With rev-vdW-DF2, we obtain for the reaction CH3CCH* → CH3CC* + H* on Mo(110) (remark: not checked against measurements) a reaction energy with each species adsorbed separately of -0.04 eV.